Simulation summary

formula; system; functional; remark; spin-up areal resistance [fΩ m²]; spin-down areal resistance [fΩ m²]
the bcc Mo(110) / 35.6 O atoms per nm² / bcc Mo(110) junction; listed from the bottom up, close-packed rows parallel; LDA + Landauer transport; "the same calculation in r2SCAN missed its lab check on sharp joins of pure metals; an idealized interface; its magnetic state is unsure; a lower structure may exist"; 15.0; 13.6
Σ3 (111) twin boundary in B20 CoSi; -; LDA + Landauer transport; "the same calculation in r2SCAN missed its lab check on pure metals' clean boundaries; sensitive to the cell, as the crystal has few channels; may not be converged; its magnetic state is unsure"; 42.3; 50.5
Mn at the Σ5 [001] symmetric tilt grain boundary with (310) boundary plane in fcc Cu; substitutional (Cu replaced), solute loading 4.95 atoms per nm²; PBEsol + Landauer transport; "the same calculation in r2SCAN missed its lab check on pure metals' clean boundaries; the functionals differ widely on the added resistance; what a magnetic solute adds depends strongly on the functional; may not be converged"; 0.341; 0.667